Calculated properties

When interstitial O near the interface of amorphous HfO2 on amorphous SiO2 (1.3 Å into the amorphous HfO2 from interface 1, bonded to 3 Hf at charge +1, bonded to 1 Hf + 1 Si at charge -2) is calculated with HSE (remark: one site in one model; shallow levels aren't counted; includes a wider rearrangement of the stack; the defect moves or rebonds away from this site; its depth differs with its charge), the most stable defect charge state with the Fermi energy at the amorphous HfO2 valence-band edge is 1 e and the equilibrium charge state at EF = EC in a-HfO2 is -2 e.